First-principles data

trigonal ZnLaGeH (P3m1, trigonal) was studied in r²SCAN+rVV10, where its ΔEf equals -0.8 eV/atom.
Os2Ge3 (Pbcn) was studied in DFT (r2SCAN), where its ΔEf equals -0.1 eV/atom.
rhombohedral magnesium metagermanate (MgGeO3) (R3c, rhombohedral) was studied in r²SCANh, where its ΔEf equals -2.3 eV/atom. In the lab, MgGeO3 (phase not stated) shows a formation enthalpy of -1208.3 kJ/mol (298 K).
Within HSE06+D3, SnGeO3 (R-3) is found to have a ΔEf of -1.6 eV/atom.
KYP4O12 (C2/c) was studied in r²SCAN+rVV10, where its ΔEf equals -2.7 eV/atom.
monoclinic Ni3MnGe2 (P21/m, monoclinic) was studied in DFT (r2SCAN), where its ΔEf equals -0.3 eV/atom.
Within DFT (r2SCAN), barium metal-I is found to have a ΔEf of 0.0 eV/atom.
Within DFT (r2SCAN), Cu2CdSiSe2S2 (C2) is found to have a ΔEf of -0.6 eV/atom.
tetragonal CrNb4Si3 (I4/mcm, tetragonal) was studied in DFT (r2SCAN), where its ΔEf equals -0.6 eV/atom.
orthorhombic ZnNi2Sc2 (Immm, orthorhombic) was studied in DFT (r2SCAN), where its ΔEf equals -0.5 eV/atom.
Within r²SCAN+rVV10, monoclinic ZnC3O3N5H5 (Cc, monoclinic) is found to have a ΔEf of -0.6 eV/atom.
cubic Sn3SrS4 (Pm-3m, cubic) was studied in r²SCAN+rVV10, where its ΔEf equals -0.9 eV/atom.